ordered Mg0.5Cd0.5B2 (space group Pmmm, no. 47) by RPA@r2SCAN → energy of mixing from MgB2 and CdB2 in the P6/mmm structure 15.00 meV/atom